We ran r²SCAN+rVV10 on CmHCl₂ (space group R3m, no. 160) (600 K) and found that its κ_lat is 3.9 W/(m·K), its lattice thermal conductivity κ_pure of isotopically pure material is 3.9 W/(m·K), its lattice thermal conductivity including grain-boundary scattering (100 nm grains) is 2.9 W/(m·K), its lattice thermal diffusivity is 2.2 mm²/s, its volumetric heat capacity at constant volume is 1.78 MJ/(m³ K) and its heat-capacity-weighted anharmonic phonon linewidth as a percentage of frequency is 4.1.
We ran r²SCAN+U on double perovskite La₂ZnMnO₆ (300 K) and found that its κ_lat is 3.4 W/(m·K), its lattice thermal conductivity κ_pure of isotopically pure material is 3.5 W/(m·K), its lattice thermal conductivity including grain-boundary scattering (100 nm grains) is 2.5 W/(m·K), its lattice thermal diffusivity is 1.2 mm²/s, its volumetric heat capacity at constant volume is 2.82 MJ/(m³ K) and its heat-capacity-weighted anharmonic phonon linewidth as a percentage of frequency is 2.8.
We ran r2SCAN meta-GGA on Sr₂VN₃ (space group C2/c, no. 15) (300 K) and found that its lattice thermal conductivity κ_L in the a direction is 2.2 W/(m·K), its κ_lat (b axis) is 1.6 W/(m·K) and its κ_lat (c axis) is 1.6 W/(m·K).
We ran r²SCAN+rVV10 on Ba₂Sr₂As₂O (space group I4/mmm, no. 139) (300 K) and found that its κ_lat is 1.8 W/(m·K), its lattice thermal conductivity κ_pure of isotopically pure material is 1.8 W/(m·K), its lattice thermal conductivity including grain-boundary scattering (100 nm grains) is 1.3 W/(m·K), its lattice thermal diffusivity is 1.3 mm²/s, its volumetric heat capacity at constant volume is 1.35 MJ/(m³ K) and its heat-capacity-weighted anharmonic phonon linewidth as a percentage of frequency is 4.7.
We ran r2SCAN meta-GGA on AuInS (space group P2₁/c, no. 14) (300 K) and found that its lattice thermal conductivity κ_L in the a direction is 10 W/(m·K), its κ_lat (b axis) is 9.0 W/(m·K) and its κ_lat (c axis) is 4.4 W/(m·K).
When Sr₃(BO₃)As (space group P6₃/mmc, no. 194) (600 K) is calculated with r2SCAN meta-GGA, the κ_lat is 1.5 W/(m·K), the lattice thermal conductivity κ_pure of isotopically pure material is 1.5 W/(m·K), the lattice thermal conductivity including grain-boundary scattering (100 nm grains) is 1.3 W/(m·K), the lattice thermal diffusivity is 0.76 mm²/s, the volumetric heat capacity at constant volume is 1.92 MJ/(m³ K) and the heat-capacity-weighted anharmonic phonon linewidth as a percentage of frequency is 5.0.
When Mg₂HgTe₃ (space group Cc, no. 9) (300 K) is calculated with r²SCAN+rVV10, the lattice thermal conductivity κ_L in the a direction is 1.2 W/(m·K), the κ_lat (b axis) is 1.0 W/(m·K) and the κ_lat (c axis) is 1.2 W/(m·K).
We ran r2SCAN meta-GGA on SrGe₂B₂O₈ (space group Pnma, no. 62) (300 K) and found that its κ_lat is 3.1 W/(m·K), its lattice thermal conductivity κ_pure of isotopically pure material is 3.1 W/(m·K), its lattice thermal conductivity including grain-boundary scattering (100 nm grains) is 2.3 W/(m·K), its lattice thermal diffusivity is 1.4 mm²/s, its volumetric heat capacity at constant volume is 2.20 MJ/(m³ K) and its heat-capacity-weighted anharmonic phonon linewidth as a percentage of frequency is 2.0.